| formula | system | method | remark | log10 of the uptake rate ratio of W(110) to Si3N4 at 150 °C | log10 of the uptake rate ratio of W(110) to Si3N4 at 250 °C | log10 of the uptake rate ratio of W(110) to Si3N4 at 350 °C |
|---|---|---|---|---|---|---|
| bare W(110) versus amorphous Si3N4 with 4.3 NH2 and 4.3 NH per nm² | initial uptake of tetrakis(dimethylamido)hafnium after the inhibitor benzotriazole (100 Pa; a layer with a one-molecule gap in each cell wherever it stays), precursor at 10 Pa | transition-state theory on rev-vdW-DF2//r²SCAN+rVV10 (no better than guessing on published processes) | this method missed its lab check on sticking probabilities; first steps on ideal surfaces, not a film's selectivity; one patch of a glass that a learned potential made; the slab has a lower form; this approach missed its lab check on selectivity; uptake on Si3N4 may be too low; uptake on W(110) may be too high | 21.9 | 19.7 | 18.2 |